Calculated properties

compound & case & theory & remark & result \\
\hline
bare amorphous InGaZnO4 & surface Zn atom (bonded to 3 O, and to F of the adsorbate; 1.5 Å below the adsorbate-free surface's top heavy atom) beside reacted HF (split into F (on In and Zn) and H (on O)), coverage 0.86 per nm² & PBEsol ΔSCF on r²SCAN+rVV10 geometries & its lab check passed, but had no case like this; one small patch, and a learned potential made the glass; its calibration, in a metal, may not carry over; other products may be lower & Zn 2p3/2 binding energy (referenced to the vacuum level of the adsorbate-free surface, calibrated to one measured line) 1027.82 eV \\
hydroxylated wurtzite ZnO(0001), with 5.6 bridging OH per nm² & surface Zn atom (bonded to 5 O; 1.1 Å below the surface's top heavy atom; one of 6 alike) & HSE06 ΔSCF on r²SCAN+rVV10 geometries & the slab has an unscreened polarization field; its calibration, in a metal, may not carry over & Zn 2p3/2 ionization potential (IP, relative to vacuum, aligned to one experimental line) 1024.61 eV \\